PdSe<sub>2</sub> (palladium diselenide) (Pbca, orthorhombic), neutral antisite selenium on the palladium sublattice (Se<sub>Pd</sub>), 24-atom host supercell
functional: r2SCAN+rVV10
average displacement of first-nearest-neighbor atoms away from the defect site: 0.142 Å
largest atomic shift in the host crystal: 0.144 Å

ordered CuGa<sub>0.5</sub>Al<sub>0.5</sub>Se<sub>2</sub> (I-4, tetragonal), neutral gallium monovacancy (V<sub>Ga</sub>), 40-atom host supercell
functional: PBEsol
average displacement of first-nearest-neighbor atoms away from the defect site: -0.177 Å
largest atomic shift in the host crystal: 0.178 Å

ordered Ge<sub>0.5</sub>Si<sub>4.5</sub>C (P1, triclinic), neutral carbon monovacancy (V<sub>C</sub>) (site 1 of 2), 24-atom host supercell
functional: r2SCAN
average displacement of first-nearest-neighbor atoms away from the defect site: -0.265 Å
largest atomic shift in the host crystal: 1.814 Å

TiZr<sub>3</sub>Hf<sub>2</sub>N<sub>6</sub> (P3m1, trigonal), neutral titanium monovacancy (V<sub>Ti</sub>), 48-atom host supercell
functional: PBEsol
average displacement of first-nearest-neighbor atoms away from the defect site: 0.097 Å
largest atomic shift in the host crystal: 0.102 Å

ScNaNCl (R3m, rhombohedral), neutral nitrogen monovacancy (V<sub>N</sub>), 52-atom host supercell
functional: PBEsol
average displacement of first-nearest-neighbor atoms away from the defect site: 0.132 Å
largest atomic shift in the host crystal: 0.133 Å

CoSn<sub>2</sub> (cobalt distannide) (I4/mcm, tetragonal), neutral cobalt monovacancy (V<sub>Co</sub>), 24-atom host supercell
functional: PBE
average displacement of first-nearest-neighbor atoms away from the defect site: 0.006 Å
largest atomic shift in the host crystal: 0.043 Å

ordered Sn<sub>0.125</sub>Si<sub>0.875</sub> (R3m, rhombohedral), neutral silicon monovacancy (V<sub>Si</sub>) (site 3 of 7), 32-atom host supercell
functional: PBE
average displacement of first-nearest-neighbor atoms away from the defect site: -0.242 Å
largest atomic shift in the host crystal: 0.321 Å

ZnGeN2 (R-3m), neutral Zn vacancy, 28-atom cell
functional: r2SCAN
average displacement of first-nearest-neighbor atoms away from the defect site: 0.084 Å
largest atomic shift in the host crystal: 0.089 Å

ordered In<sub>0.5</sub>Ga<sub>1.5</sub>O<sub>3</sub> (Cm, monoclinic), neutral oxygen monovacancy (V<sub>O</sub>) (site 1 of 6), 30-atom host supercell
functional: r2SCAN
average displacement of first-nearest-neighbor atoms away from the defect site: -0.065 Å
largest atomic shift in the host crystal: 0.234 Å

MoN (molybdenum mononitride) (P6<sub>3</sub>/mmc, hexagonal), neutral molybdenum monovacancy (V<sub>Mo</sub>) (site 1 of 2), 32-atom host supercell
functional: r2SCAN
average displacement of first-nearest-neighbor atoms away from the defect site: 0.050 Å
largest atomic shift in the host crystal: 0.188 Å

AlInSc<sub>4</sub>N<sub>6</sub> (Cm, monoclinic), neutral scandium monovacancy (V<sub>Sc</sub>) (site 3 of 4), 36-atom host supercell
functional: PBEsol
average displacement of first-nearest-neighbor atoms away from the defect site: 0.154 Å
largest atomic shift in the host crystal: 0.210 Å

Ge2SiN4 (Cc), neutral N vacancy (site 2 of 4), 28-atom cell
functional: PBEsol
average displacement of first-nearest-neighbor atoms away from the defect site: -0.079 Å
largest atomic shift in the host crystal: 0.270 Å